According to r2SCAN meta-GGA, Hf3RhNi2Al3 [P-62m] has a density of states within about 0.2 eV of the Fermi level of 0.486 states/eV per atom, a shear modulus (Hill average) of 64.85 GPa, a Young's modulus (Hill average) of 171.4 GPa, an elastic constant C11 of 244.9 GPa, an elastic constant C12 of 93.33 GPa and an elastic constant C13 of 145.4 GPa.